Computed values

DFT (LDA) predicts that a sheet of ordered GeSe₀.₅Te₀.₅ (P2₁/m) (2L) (remark: doubtful: the cells may differ in a second way, such as a distortion that only some of them made, so their differences needn't come from the stated change) has an ionization potential of 4.21 eV.

DFT (PBE) gives a (111) slab of diamond-cubic Ge (Fd3̄m) (13.1-Å-thick slab passivated with hydrogen) an ionization potential of 4.26 eV.

DFT (PBE) predicts that a sheet of Hf₃SSe₅ (Cm) (1-layer) has an ionization potential of 5.85 eV.

revPBE gives a (112̄0) slab of As₂MgSn (R3m) (film 4.3 angstroms in thickness) an ionization potential of 5.28 eV.

revTPSS predicts that a (100) slab of O₂Si (P2₁) (film 8.7 angstroms in thickness) has an ionization potential of 8.30 eV. In experiments on O2Si (amorphous), the ionisation energy is 9.4 eV.

optB86b-vdW predicts that a sheet of Sc2SeTe2 (R-3m) (1 layer) has an ionization potential of 5.34 eV.

DFT (PBE) predicts that a (112̄0) slab of ordered Ga₀.₇₅Al₀.₂₅N (P3m1) (film 8.0 angstroms in thickness) has an ionization potential of 5.73 eV.

DFT (PBEsol) gives a (112̄0) slab of ordered PbS₀.₅Se₀.₅ (P3m1) (film 4.2 angstroms in thickness) an ionization potential of 4.80 eV.

AM05 gives a sheet of Bi3SbS6 (remark: doubtful) an ionization potential of 5.30 eV.

PBE+D3(BJ) predicts that a sheet of P₂Pd₃S₈ (P3̄m1) (2L) has an ionization potential of 6.26 eV.

HSE06@PBE predicts that a (112̄0) slab of ordered Ge₀.₇₅Si₀.₂₅ (R3m) (7.9-Å-thick slab passivated with hydrogen) has an ionization potential of 4.80 eV.

HSE06@PBE gives a sheet of BiSb₃Se₂Te₄ (Pm) (1-layer) (remark: doubtful) an ionization potential of 5.22 eV.